{"compound": "hexagonal ZrNiSb", "space_group": "P6_3mc", "method": "PBEsol", "near-Fermi-level density of states (DOS, window half-width ≈ 0.2 eV) [states/eV per atom]": 0.495, "VRH shear modulus G [GPa]": 65.61, "Young's modulus E in the Hill approximation [GPa]": 167.5, "C11 [GPa]": 226.9, "C12 [GPa]": 99.61, "C13 [GPa]": 82.24}
{"compound": "orthorhombic RuRhPtAl3", "space_group": "Amm2", "system": "+3% biaxial strain in the (001) plane", "method": "TM", "near-Fermi-level density of states (DOS, window half-width ≈ 0.2 eV) [states/eV per atom]": 0.240}
{"compound": "Al2Ir", "space_group": "Pmmm", "method": "rev-vdW-DF2", "near-Fermi-level density of states (DOS, window half-width ≈ 0.2 eV) [states/eV per atom]": 0.310}
{"compound": "rhombohedral Zr2B", "space_group": "R3m", "method": "r²SCAN+SOC", "near-Fermi-level density of states (DOS, window half-width ≈ 0.2 eV) [states/eV per atom]": 0.659}
{"compound": "orthorhombic CuGe2Sb3", "space_group": "Imm2", "method": "r²SCAN", "near-Fermi-level density of states (DOS, window half-width ≈ 0.2 eV) [states/eV per atom]": 0.130}
{"compound": "NiAs-type PtSn", "space_group": "P6_3/mmc", "system": "+0.75% biaxial strain in the (0001) plane", "method": "PBEsol", "near-Fermi-level density of states (DOS, window half-width ≈ 0.2 eV) [states/eV per atom]": 0.369, "average band velocity magnitude at E_F [10⁵ m/s]": 9.792, "strain energy [meV atom⁻¹]": 1.999, "average in-plane stress (tensile positive) [GPa]": 1.952}
{"compound": "tetragonal NbVIr2", "space_group": "P4/mmm", "method": "optB88-vdW", "near-Fermi-level density of states (DOS, window half-width ≈ 0.2 eV) [states/eV per atom]": 0.891, "average band velocity magnitude at E_F [10⁵ m/s]": 4.189}
{"compound": "tetragonal IrS2", "space_group": "P4_2/mnm", "method": "HSE06", "near-Fermi-level density of states (DOS, window half-width ≈ 0.2 eV) [states/eV per atom]": 0.711}